First-principles data

- CoSn-type RhPb: derived from the RPA on formation and cohesion (on PBEsol's orbitals) formation energy of a compound per Pb atom by the RPA -0.24 eV